Simulation summary

| Compound | Case | Functional | Result |
|---|---|---|---|
| transition state in the aqueous cleavage of the In-N bond of In(OH)2(H2O)-NHIn(OH)2(H2O) (a cluster model of InN) by water | 3 further explicit waters, in pure water, hydrolysis; at this point: In-N breaks | B3LYP-D4/C-PCM | distance between the central In and the leaving N 3.226 Å; absolute value of the imaginary frequency 111 cm-1 |
| gaseous In(NCO)2⁺ | singlet, cation of: bis(isocyanato)indium | ωB97X-D3(BJ) | center-to-ligand In-N separation 1.906 Å; bond angle ∠(N–In–N) 168 degrees |